Simulation summary

Compound & Symmetry & Theory & Remark & Formation energy from the elements [eV atom⁻¹] \\
\hline
Sn5Ge4Pb & R3m, #160 & SevenNet-l3i5 (machine-learned potential) & - & 0.07 \\
TiVO4 & Cmmm & DFT (PBEsol) & doubtful: it includes the strain energy of another functional's geometry & -2.69 \\
NaLiAl2O4 & C2/m & SevenNet-l3i5+D3(BJ) (machine-learned potential) & - & -2.73 \\
ZrTiS4 & P-6m2, #187 & PET-OMAD-S (machine-learned potential) & doubtful: it includes the strain energy of another functional's geometry & -1.30 \\
Y2AlN3 & C2/m & DFT (r2SCAN) & - & -1.48 \\
Cd2AsCl & R3m, #160 & SevenNet-l3i5+D3(BJ) (machine-learned potential) & - & -0.37 \\
ZrRuNiSi2 & I-4m2 & revPBE & doubtful: it includes the strain energy of another functional's geometry & -0.76 \\
Ni2Co3AgAl6 & P-3m1, #164 & DFT (PBE) & - & -0.42 \\
SnMgO2 & P4mm, #99 & PBEsol+D3(BJ) & doubtful: it includes the strain energy of another functional's geometry & -1.81 \\
Bi2Sb2Se3Te3 & Cm & DFT (LDA) & doubtful: it includes the strain energy of another functional's geometry & -0.23 \\
Cd3Ag2Cu7 & P-4m2, #115 & DFT (PBEsol) & - & 0.07 \\
CsGaO2 & P4/mmm, #123 & DFT (LDA) & doubtful: it includes the strain energy of another functional's geometry & -1.57 \\
TaNbN2 & P-6m2 & DFT (PBEsol) & - & -1.35 \\
Mg2LaPO2 & I4/mmm & DFT (LDA) & doubtful: it includes the strain energy of another functional's geometry & -2.14 \\
SnSiGe2 & R3m, #160 & PET-MAD-S 1.6 (machine-learned potential) & - & 0.08 \\
Mg3GaN & Pm-3m, #221 & PET-MAD-S 1.6 (machine-learned potential) & - & -0.49 \\
MgZn2O3 & P3m1, #156 & DFT (PBEsol) & - & -1.89 \\
cesium lead chloride & Pnma, #62 & DFT (PBEsol) & - & -1.57 \\
PbSi4C3Ge2 & R3m, #160 & r2SCAN+rVV10 & - & 0.12 \\
Co3Cu & P-6m2 & PET-OMat-S (machine-learned potential) & - & 0.07 \\
TaW2Cr2 & I4/mmm, #139 & DFT (PBE) & - & 0.07 \\
BaCaGa2Bi2 & P2/m, #10 & PET-MAD-S 1.6 (machine-learned potential) & - & -0.67 \\
Cs2Ga2SO3 & R-3m, #166 & SevenNet-0 (machine-learned potential) & - & -1.56 \\
Tl2FeGeTe4 & I-42m, #121 & DFT (PBE) & doubtful: it includes the strain energy of another functional's geometry & -0.09 \\